Calculated properties

Ag3Cu3Sn2 (Pm), +1% biaxial strain in the (100) plane by DFT (PBEsol) => average DOS within approximately ±0.2 eV of the Fermi level 0.276 states/eV per atom, strain-induced change in total energy 1.227 meV per atom, mean in-plane normal stress in the tension-positive convention 1.240 GPa